Computed values

At the r2SCAN level, Lu2Pd2O7 in No. 227 shows a CBM effective mass of 1.10 m0.
According to r2SCAN, SrIrO4 in No. 36 has a CBM effective mass of 1.10 m0.
According to r2SCAN, Zn2OS in I-42d has a CBM effective mass of 0.20 m0.
At the r²SCAN+U level, Mn3B7O13Cl in No. 219 shows a CBM effective mass of 1.40 m0.